First-principles data

[r2SCAN+SOC] Ag4Cu3 (R-3m): mean density of states in a window of roughly ±0.4 eV centred on E_F = 0.270 states/eV per atom
[MACE-MPA-0+D3(BJ) (machine-learned potential)] YBiO4 (C2/c): minimum optical phonon frequency ω_min at the Γ point (imaginary modes negative) = 92.60 1/cm